Formula; Space group; System; Theory; Result; lab value
TiTa; Cmmm; uniaxial strain ε = -0.8% along [100]; PBEsol; lowest optical phonon at the zone centre (negative if imaginary) 20.63 cm⁻¹; -
P-AuBr; -; -1.6% isotropic strain within the (001) plane; PBE+D3(BJ); "lowest optical phonon at the zone centre (negative if imaginary) 21.34 cm⁻¹; mean electronic relative permittivity 6.624; long-wavelength refractive index (mean over directions) 2.574"; -
GaSbSe2Te; -; sheet, +4.5% biaxial strain in its plane; PET-MAD-S 1.6 (machine-learned potential); lowest optical phonon at the zone centre (negative if imaginary) -34.50 cm⁻¹; -
RuNiAl₂; P4/mmm; +1.6% isotropic strain within the (001) plane; PBE; lowest optical phonon at the zone centre (negative if imaginary) 149.4 cm⁻¹; -
Pt2Al3; P-3m1; -; PBEsol; lowest optical phonon at the zone centre (negative if imaginary) 110.5 cm⁻¹; -
Ga₃P₂As; P3m1; 6 GPa; PBEsol; "lowest optical phonon at the zone centre (negative if imaginary) 55.28 cm⁻¹; mean electronic relative permittivity 10.94; long-wavelength refractive index (mean over directions) 3.308"; -
MgPb₂TeO₆; Fm3̄m; +1.5% (001) biaxial strain, out-of-plane dimension fixed; PBEsol; lowest optical phonon at the zone centre (negative if imaginary) -124.6 cm⁻¹; -
BaAl₄; I4/mmm; -; PBE+D3; lowest optical phonon at the zone centre (negative if imaginary) 75.58 cm⁻¹; -
t-ZrO₂; -; +2% (110) biaxial strain, out-of-plane dimension fixed; PBEsol; "lowest optical phonon at the zone centre (negative if imaginary) 62.75 cm⁻¹; mean electronic relative permittivity 5.548; long-wavelength refractive index (mean over directions) 2.356"; "ZrO2 (tetragonal, P42/nmc): refractive index 2.05 (film, visible region, approximate); unstrained ZrO2 (tetragonal, P42/nmc): electronic permittivity 4.9 (average over directions)"
WNi2Al; Fm-3m; -; PW91; lowest optical phonon at the zone centre (negative if imaginary) 144.4 cm⁻¹; -
SnPbSe₂; R3̄m; -; r2SCAN; lowest optical phonon at the zone centre (negative if imaginary) -31.28 cm⁻¹; -
Cd2GeSiO6; R3; +2.4% uniaxial strain along [0001], other dimensions held; r2SCAN; "lowest optical phonon at the zone centre (negative if imaginary) 108.7 cm⁻¹; mean electronic relative permittivity 4.058; long-wavelength refractive index (mean over directions) 2.014; birefringence (extraordinary less ordinary index) 0.080"; -
ordered WSe₁.₂₅Te₀.₇₅; Cm; -; MACE-MPA-0+D3(BJ) (machine-learned potential); lowest optical phonon at the zone centre (negative if imaginary) 21.73 cm⁻¹; -
Ge3Si; P-3m1; +0.8% uniaxial strain along [0001]; RPBE; lowest optical phonon at the zone centre (negative if imaginary) 55.03 cm⁻¹; -
NaBiSn2O6; P4mm; on the lattice of NaBiTi2O6; PBE; "lowest optical phonon at the zone centre (negative if imaginary) -76.29 cm⁻¹; mean electronic relative permittivity 4.798; long-wavelength refractive index (mean over directions) 2.191; birefringence (extraordinary less ordinary index) -0.043"; -
Fe2Co3Pd3; P-4m2; -; EAM (force field); lowest optical phonon at the zone centre (negative if imaginary) 109.8 cm⁻¹; -
GeSe; -; sheet; PET-OMat-S (machine-learned potential); lowest optical phonon at the zone centre (negative if imaginary) 69.10 cm⁻¹; -
Ni₄Sb₃S₅; R3; -; MACE-MPA-0 (machine-learned potential); lowest optical phonon at the zone centre (negative if imaginary) 94.61 cm⁻¹; -
LaSnAlTiO₆; F4̄3m; -; PBEsol; lowest optical phonon at the zone centre (negative if imaginary) -147.6 cm⁻¹; -
Hg2SSe; P3m1; -; PET-OMat-S (machine-learned potential); lowest optical phonon at the zone centre (negative if imaginary) 23.84 cm⁻¹; -
AlSi2TaO8; I-4m2; -; SevenNet-l3i5 (machine-learned potential); lowest optical phonon at the zone centre (negative if imaginary) -93.38 cm⁻¹; -
Zr2TaCo2Si3; Cmc21; -; PET-OMat-S (machine-learned potential); lowest optical phonon at the zone centre (negative if imaginary) 74.49 cm⁻¹; -
LaPtBi; F4̄3m; at the lattice parameters of LuPtBi; SevenNet-0 (machine-learned potential); lowest optical phonon at the zone centre (negative if imaginary) 101.3 cm⁻¹; -
fluorite-type PtAl₂; Fm3̄m; +1% isotropic strain within the (001) plane; PBEsol; lowest optical phonon at the zone centre (negative if imaginary) 235.7 cm⁻¹; -